r2SCAN meta-GGA gives MgY2O4 (Fd-3m, cubic) a density of 4.41 g/cm³, an energy above competing phases of 189 meV/atom and a cohesive energy of 6.47 eV/atom. r2SCAN meta-GGA gives NaSb5O12 (R3m) (no spin) a density of 4.98 g/cm³ and a cohesive energy of 4.12 eV/atom. r2SCAN+rVV10 predicts that WZ GaAs has a density of 5.34 g/cm³ and a cohesive energy of 3.48 eV/atom. Experiment gives GaAs (F-43m) a cohesive energy of 3.35 eV per atom (Born-Haber cycle). Experiment gives GaAs (zincblende, F-43m) a density of 5.32 g/cm³ (300 K). DFT (PBEsol) predicts that Re6Mo18Ti3Se32 (R3, rhombohedral) has a density of 7.70 g/cm³, an energy above competing phases of 87 meV/atom and a states at Fermi level of 0.24 per eV per atom. r2SCAN+U predicts that NiTiMoO6 (Pbcn) has a density of 5.22 g/cm³ and an energy above competing phases of 84 meV/atom. r2SCAN+rVV10 predicts that Ru2FeS6 (Pca21, orthorhombic) (ISPIN = 1) has a density of 5.83 g/cm³ and a cohesive energy of 4.75 eV/atom. r2SCAN meta-GGA predicts that RhNiAs (P4/nmm, tetragonal) has a density of 10.01 g/cm³, an energy above competing phases of -40 meV/atom, a cohesive energy of 4.75 eV/atom and a states at Fermi level of 0.14 per eV per atom. When it is measured, the density is 10.09 g/cm³ (zaccariniite). r2SCAN meta-GGA predicts that Au6Ti (C2/m, monoclinic) has a density of 16.90 g/cm³, an energy above competing phases of 57 meV/atom, a cohesive energy of 3.76 eV/atom and a states at Fermi level of 0.47 per eV per atom.